DFT results

MgSe (space group R3m, no. 160) / vdW-DF-C09 / calculated smallest direct gap 2.737 eV; vs measured: MgSe (zincblende, F-43m): band gap 4.0 eV